First-principles data

SiGe [I-4m2] (under -0.8% of biaxial strain in the (001) plane) was studied in DFT-PBEsol, where its cell length a equals 3.891 Å and its cell parameter along the c axis equals 16.79 Å. Sn_{Zr} in ZrSiS (zirconium silicon sulfide) [P4/nmm] (-2.4% biaxial strain in the (001) plane, 1/8 doping) was studied in DFT-PBEsol, where its cell length a equals 3.438 Å, its cell parameter along the c axis equals 8.301 Å, its average distance from the dopant site to its 9 nearest neighbors equals 2.811 Å and its ΔV/V (per-atom volumes) equals 1.458 %. Within DFT-PBEsol, Mg_{Ga} in ordered Ga0.25Al0.75As0.5Sb0.25P0.25 [Pm] (sublattice concentration 1/4) is found to have a cell length a of 7.106 Å, a unit-cell parameter b of 3.979 Å, a cell parameter along the c axis of 7.139 Å, an average distance from the dopant site to its 4 nearest neighbors of 2.612 Å and a ΔV/V (per-atom volumes) of 0.499 %. Ti_{Ca} (15-fold site) in Ca2AuN [Cmcm] (dopant: Ti, 12.5%) was studied in DFT-r2SCAN, where its cell length a equals 3.421 Å, its unit-cell parameter b equals 17.85 Å, its cell parameter along the c axis equals 5.015 Å, its average distance from the dopant site to its 2 nearest neighbors equals 1.860 Å and its ΔV/V (per-atom volumes) equals -3.082 %.